First-principles data

r²SCAN with hybrid band edges predicts that GaN with an a-La0.8Mg0.2O1.4 overlayer (remark: a learned potential made the glass; this method failed a lab check: barrier for electrons) has a conduction-band offset ΔEc (insulator minus the semiconductor) of 1.692 eV.